Simulation summary

We ran DFT-PBEsol on the (100) Ag$_5$Cu$_3$ surface in I4mm, tetragonal (3.9 Å film) and found that its γ$_{surf}$ is 1.27 J/m2.
When In substituting for Mg (InMg) in MgAg$_4$Al$_2$ in R$\bar{3}$m, rhombohedral (1 in 4) is calculated with DFT-r2SCAN, the a-axis length is 4.500 angstrom, the c-axis lattice parameter is 21.51 angstrom, the mean distance between the dopant and its 14 nearest neighbours is 3.002 angstrom and the relative change in volume per atom is 1.806 %.
We ran vdW-DF-C09 on Bi substituting for Te (BiTe) (next to 3 Ba, 2 Ca and 1 Sr) in Ba$_2$SrCaTe$_4$ in P2/m, monoclinic (1 in 16) (remark: doubtful: it includes the strain energy of another functional's geometry) and found that its energy of substitution is 2.77 eV.
We ran DFT-r2SCAN on a neutral C vacancy (VC) (next to 6 Ti) in Ti$_5$TaAl$_2$C$_4$ in P$\bar{3}$m1, trigonal (48-atom cell, from the pure elements) and found that its E$_f$ is 2.71 eV.
We ran DFT (LDA) on the (010) Ca$_3$Ga$_4$Al$_2$ surface in C2/m, monoclinic (6.6 Å film) and found that its mean density of states in a window of roughly ±0.2 eV centred on E$_F$ is 0.548 states/eV per atom.
When Sn substituting for Te (SnTe) in 2H-tungsten(IV) telluride in P6$_3$/mmc, hexagonal (1 in 16) is calculated with r2SCAN+rVV10, the a-axis length is 3.515 angstrom, the c-axis lattice parameter is 14.32 angstrom, the mean distance between the dopant and its 3 nearest neighbours is 2.893 angstrom and the relative change in volume per atom is -0.539 %.
We ran DFT-r2SCAN on the (100) surface of RbAgHgTe2 in C2/m (6.9 Å film) and found that its γ$_{surf}$ is 0.15 J/m2.
When Li substituting for Zn (LiZn) in NbPt$_9$Zn$_2$ in P4/mmm, tetragonal (1 in 4) is calculated with DFT-r2SCAN, the a-axis length is 3.922 angstrom, the c-axis lattice parameter is 11.68 angstrom, the mean distance between the dopant and its 12 nearest neighbours is 2.760 angstrom and the relative change in volume per atom is -0.503 %.
When In substituting for Ge (InGe) (next to 1 Ge, 3 Rh and 5 Y) in Y$_3$RhGe$_3$ in P$\bar{1}$, triclinic (1 in 12) is calculated with DFT-r2SCAN, the mean density of states in a window of roughly ±0.4 eV centred on E$_F$ is 0.558 states/eV per atom.
We ran rVV10 on a neutral S-on-Mo antisite defect ($\mathrm{S_{Mo}}$) (site 1 of 3) in Mo$_3$VS$_5$Se$_3$ in P3m1, trigonal (36-atom cell, from the pure elements) and found that its E$_f$ is 5.37 eV.
When a neutral Zr-on-Ir antisite defect (ZrIr) (4-fold site) in Zr$_2$Ir$_3$PtSi$_4$ in P$\bar{4}$m2, tetragonal (40-atom cell, from the pure elements) is calculated with DFT-HSE06 (remark: doubtful: it includes the strain energy of another functional's geometry), the E$_f$ is 1.51 eV.
When Ba2Ag4Sn3Ge in Amm2 is calculated with DFT-r2SCAN, the polycrystalline transverse sound velocity is 1.981 km/s and the Debye temperature Θ$_D$ from the average sound velocity is 221.9 K.
We ran TASK on Sb substituting for Ge (SbGe) (site 4 of 7) in SnGe$_7$SeTe$_7$ in P1, triclinic (1 in 14) and found that its calculated energy of the lowest unoccupied state relative to the highest occupied state is 0.000 eV.
We ran PBEsol+DMFT on a neutral Fe vacancy (VFe) (next to 8 Fe) in Fe$_{11}$Ge$_5$ in Pm$\bar{3}$m, cubic (32-atom cell) and found that its largest screened d-shell local moment in the paramagnetic phase is 2.478 μB and its largest instantaneous d-shell magnetic moment is 2.699 μB.
When the (11$\bar{2}$0) MgHg$_2$ZnTe$_4$ surface in R3m, rhombohedral (11.3 Å film) is calculated with DFT-HSE06, the γ$_{surf}$ is 0.19 J/m2.
We ran DFT-HSE06 on a neutral Ir-on-Al antisite defect (IrAl) (13-fold site) in Ir$_2$CoAl$_4$ in R$\bar{3}$m, rhombohedral (28-atom cell, from the pure elements) (remark: doubtful: it includes the strain energy of another functional's geometry) and found that its E$_f$ is 2.66 eV.
When FrAgSnF$_6$ in P312, trigonal is calculated with DFT-HSE06, the a-axis length is 6.168 angstrom, the ρ$_{calc}$ is 4.498 g/cm^3, the mean nearest-neighbor separation is 2.162 angstrom and the mean F NN distance is 1.976 angstrom.
When the (010) surface of Ba2Ir2BGe2 in C2/m (4.3 Å film) is calculated with DFT-PBEsol, the γ$_{surf}$ is 1.12 J/m2.
We ran DFT-r2SCAN on Ta substituting for Ca (TaCa) in cubic monocalcium silicate perovskite (1 in 8) and found that its total magnetic moment per cell is 2.926 μB and its maximum spin magnetic moment on a single atom is 1.967 μB.
When Sn$_3$Ge$_2$Si in I$\bar{4}$m2, tetragonal is calculated with DFT-r2SCAN, the formation energy is 0.08 eV/atom.
When Cl substituting for N (ClN) in LaNiN in P4$_2$/mmc, tetragonal (1 in 8) is calculated with MS-PBEl (remark: doubtful: it includes the strain energy of another functional's geometry), the energy of substitution is 1.51 eV.
When Sc substituting for Ba (ScBa) in tetragonal barium metatitanate (1 in 8) is calculated with DFT-r2SCAN, the a-axis length is 3.965 angstrom, the c-axis lattice parameter is 4.123 angstrom, the mean distance between the dopant and its 12 nearest neighbours is 2.720 angstrom and the relative change in volume per atom is -0.122 %.
When Pb substituting for Na (PbNa) in KNa$_2$Au$_3$As$_2$ in R$\bar{3}$m, rhombohedral (1 in 8) is calculated with DFT-r2SCAN, the energy of substitution is 1.76 eV.
We ran DFT-HSE06 on Ag substituting for Rh (AgRh) in RhCu$_2$In in P4/mmm, tetragonal (1 in 8) and found that its mean density of states in a window of roughly ±0.4 eV centred on E$_F$ is 0.224 states/eV per atom.